Calculated properties

Crystal & Space group & System & Theory & Al-N bond length (most elongated bond) under a biaxial strain of 0% [Å] & Al-N bond length (most elongated bond) under a biaxial strain of 0.8% [Å] & Al-N bond length (most elongated bond) under a biaxial strain of 2% [Å] & Al-N bond length (most elongated bond) under a biaxial strain of 4% [Å] & Al-N bond length (most elongated bond) under a biaxial strain of 5% [Å] & Al-N bond length (most elongated bond) under a biaxial strain of 6% [Å] \\
\hline
AlN & P63mc & wurtzite structure, in biaxial tension in (0001), equal strains in the plane, free along its normal & r²SCAN & 1.887 & 1.896 & 1.911 & 1.936 & 1.947 & 1.959 \\